Computed values

## monoclinic Al2O3(100) covered by zircon-type NbBO4(110)
r2SCAN+rVV10 results
work of separation W_sep: 0.646 J m-2
shortest distance across the interface: 1.90 Å
potential step due to the interface dipole: 0.698 eV

## cubic RbCaF3(100) covered by cubic HfN(100)
r2SCAN+rVV10 results
remark: this method failed a lab check: work of separation
work of separation W_sep: 1.41 J m-2